Compound, Symmetry, System, Theory, Result, lab value
rhombohedral ZnRh2Te, R-3m, -, r²SCAN, volume 17 Å³ per atom, -
trigonal ReTi2, P-3m1, (01-12)-oriented surface, r²SCAN, work function 4.0 eV, -
cubic K4Ge3Si16B4, P-43n, -, r²SCAN, bulk modulus 87 GPa, -
hcp Xe, -, -, rev-vdW-DF2, density 3.64 g/cm³; energy above competing phases -160 meV/atom, "Xe (fcc, Fm-3m): density 3.78 g/cm³"